At the r²SCAN level, a (100)-oriented tetragonal Y4ON3 surface (I4/mmm) shows a surface energy of 1.17 J/m².

According to r2SCAN+rVV10, orthorhombic CdSnAsP (I2_12_12_1) has a density of 5.27 g/cm³, an energy above competing phases of 4 meV/atom and a cohesive energy of 3.02 eV/atom.